Computed values

Sb₂O₆S (space group P2₁2₁2, orthorhombic) by r2SCAN+rVV10 shifted to the HSE06 gap -> refractive index at long wavelengths 1.91, electronic permittivity 3.65, refractive index at 589 nm 1.95, birefringence at long wavelengths 0.062, birefringence at 589 nm 0.071, Abbe number 31
Bi₂Ba₃TeO₉ (space group P-3c1, trigonal) by r2SCAN -> field gradient Vzz (Bi) -16.3 ×10²¹ V/m², field gradient's asymmetry (Bi) 0.00, quadrupole coupling size (Bi) 167 MHz, highest NQR line (Bi) 27.8 MHz, field gradient Vzz (Te) -0.24 ×10²¹ V/m², field gradient's asymmetry (Te) 0.00
RhMn₃Li₂O₈ (space group C2/m, monoclinic) by r2SCAN+U -> hole mass (at 19° from the normal to the ab plane) 1.5 m_e, hole mass (at 19° from a) 2.6 m_e, hole mass (along b) 6.4 m_e
SnCr₃Na₃O₈ (space group R-3m, rhombohedral) by r2SCAN+U -> mean electron mass 2.20 m_e
Re₂BiO₆ (space group C2/c, monoclinic) by r2SCAN -> elastic constant (C44) 189 GPa, elastic constant (C55) 81.1 GPa, elastic constant (C66) 80.9 GPa, elastic constant (C15) -35.7 GPa, elastic constant (C25) -13.7 GPa, elastic constant (C35) -44.7 GPa
TiAgSn (space group P63/mmc) by r2SCAN -> resistivity times mean free path along worst axis 58.5 ×10⁻¹⁶ Ω m²
NiRb₂Br₄Cl₂ (space group I4/mmm, tetragonal) by r2SCAN+U+rVV10 -> unscreened plasma energy of free electrons 1.95 eV, least unscreened plasma energy over polarisations 0.58 eV, lowest plasmon 1.59 eV, width of clear window above plasmon 0.44 eV, sunlight absorbed by an opaque piece 73 %, daylight through a 10 nm film 83 %
K2PuBr4Cl2 (space group C2/m) by r2SCAN+rVV10 -> net moment 0.44 μB/atom